First-principles data

Calculations on an isolated Ti atom on suspended defect-free single-layer 2H-WSe2, strained 6% biaxially in tension (at the energy maximum along the penetration reaction coordinate) with r²SCAN+rVV10 (remark: the spin state depends on the k-mesh; the highest hop lies on one face, not in the crossing) yield a local magnetic moment on the Ti atom from Hirshfeld partitioning of 2.34 Bohr magnetons and a net spin moment of 4 Bohr magnetons.